TaNi4Pd (F-43m) / r2SCAN meta-GGA / imaginary part of the dielectric constant due to interband transitions at 0.5 eV 64 / imaginary part of the dielectric constant due to interband transitions at 0.75 eV 92 / imaginary part of the dielectric constant due to interband transitions at 1 eV 71 / imaginary part of the dielectric constant due to interband transitions at 1.25 eV 59 / imaginary part of the dielectric constant due to interband transitions at 1.5 eV 36 / imaginary part of the dielectric constant due to interband transitions at 2 eV 26
CaB8O11(OH)4 (P2_1) / r2SCAN meta-GGA / b-axis hole effective mass 2.4 m0 / mh* along c 4.7 m0
Ba3Pd2Sb4 (C2/m) / r2SCAN+rVV10 / free-carrier plasma frequency 2.40 eV / root-mean-square Fermi velocity 4.10 ×10⁵ m/s / electrical resistivity times electron MFP 36.3 ×10⁻¹⁶ Ω m² / ħω_p,min 1.61 eV / maximum plasma frequency 3.15 eV / ρ0λ along the best axis 22.5 ×10⁻¹⁶ Ω m²
GdYV2O8 (I-4m2) / r2SCAN meta-GGA / formation enthalpy -3.3 eV per atom
CsMn(CO3)2 (P-1) / r2SCAN+U shifted to the HSE06 gap / threshold energy for direct absorption of 1 per micrometer 3.06 eV / theoretical absorption onset relative to the band gap 0.10 eV / threshold energy for direct absorption of 10 per micrometer 3.52 eV / linear absorption coefficient (direct transitions, 589 nm) 0.00 per μm / ideal solar cell efficiency for a 0.5 μm thick absorber with direct absorption only 2.9 %
FeN (F-43m) / r2SCAN meta-GGA / VB1–VB2 splitting in the spin channel of the VBM 0.60 eV
ScRuRhGa (Pmmm) / r2SCAN meta-GGA / formation enthalpy -0.8 eV per atom
La2PdAu4Ga3 (P-4m2) / r2SCAN meta-GGA / EFG tensor eigenvalue Vzz for La -3.33 ×10²¹ V/m² / EFG asymmetry (La) 0.57 / unsigned quadrupole coupling constant (QCC) of La 16.6 MHz / highest La NQR frequency 3.43 MHz / EFG tensor eigenvalue Vzz for Pd 3.87 ×10²¹ V/m² / EFG asymmetry (Pd) 0.00
Ti5NbC6 (C2/m) / r2SCAN meta-GGA / free-carrier plasma frequency 4.62 eV / root-mean-square Fermi velocity 6.70 ×10⁵ m/s / electrical resistivity times electron MFP 15.6 ×10⁻¹⁶ Ω m² / ħω_p,min 4.54 eV / maximum plasma frequency 4.69 eV / ρ0λ along the best axis 15.1 ×10⁻¹⁶ Ω m²
Zr2Cu2SnSiAs2 (P-4m2) / r2SCAN meta-GGA / real part of the dielectric constant at a wavelength of 633 nm 7.4 / optical dielectric constant (imaginary part, 633 nm) 21
DyPtGa (Pnma) / r2SCAN meta-GGA / shear elastic modulus 34.2 GPa / modulus of elasticity 94.1 GPa / lateral contraction ratio ν 0.37 / volumetric mass density 12.3 g cm⁻³ / bulk modulus of elasticity 123 GPa / universal elastic anisotropy index 1.2
Cs3F5 (Fdd2) / r2SCAN meta-GGA / mean atoms-in-molecules (AIM) basin volume for Cs 34.0 Å3 / mean atoms-in-molecules (AIM) basin volume for F 16.2 Å3